Computed values

Crystal & Symmetry & Method & Remark & Net magnetic moment [μB/atom] \\
\hline
LiVSi2O6 pyroxene & - & r2SCANh & - & 0.00 \\
Sr2Ta2W2O13 & I4/mmm & r2SCAN & - & 0.00 \\
wurtzite AlP & P63mc & HSE06 & - & 0.00 \\
Ca2CdTeO6 & P21/c & r2SCAN & - & 0.00 \\
PbSiO3 & Pcca & r2SCAN & - & 0.00 \\
Ni2ZrS4 & I41/a & r2SCAN & - & 0.00 \\
CaPd6Al & P4/mmm & r2SCAN & - & 0.00 \\
CaBe3F8 & C2 & HSE06 & - & 0.00 \\
CsRbO & F-43m & HSE06 & - & 0.00 \\
Rb2Mn7S8 & C222 & PBE & - & 0.88 \\
Cs2SnO3 & Cmcm & r2SCAN+rVV10 & - & 0.00 \\
VFeB2 & Imma & r2SCAN & - & 0.50 \\
Th2MgH6 & I4/mmm & r2SCAN+rVV10 & - & 0.00 \\
LiURuO6 & P-31c & r2SCAN+U & - & 0.00 \\
TaSbIF7 & P21 & r2SCAN+rVV10 & - & 0.00 \\
NiMn2P3O9F3 & P63mc & r2SCAN+rVV10 & - & 0.00 \\
Tl3AuSe2 & R-3c & r2SCAN+rVV10 & - & 0.00 \\
YOsGa2 & Cmcm & r2SCAN & - & 0.00 \\
CuP2O6 & C2/c & r2SCAN & the magnetic order is undecided & 0.11 \\
AgTiTe2 & P-3m1 & optB86b-vdW & the magnetic order is undecided & 0.24 \\
FeCoAl5 & Cm & r2SCAN & - & 0.00 \\
KXeTeF7 & Cmcm & r2SCAN & - & 0.00 \\
PtGeS & Pca21 & PBE & - & 0.00 \\
Bi2GeO5 & Cmc21 & r2SCAN & - & 0.00 \\
LiCrAs & P4/nmm & r2SCAN & - & 0.00 \\
NiVF8 & P2/c & r2SCAN+U & - & 0.00 \\
Li2TcO3 & C2/m & PBE & - & 0.00 \\
LiEu2CuSb2 & P-6m2 & r2SCAN & - & 2.33 \\
Cs3SrTlPb3 & P21/m & r2SCAN & - & 0.00 \\
Tl2Se & P31m & r2SCAN+rVV10 & - & 0.00 \\
Sr2InNbO6 & Fm-3m & r2SCANh & - & 0.00 \\
Th3NiAs6 & P4/nmm & r2SCAN & - & 0.00 \\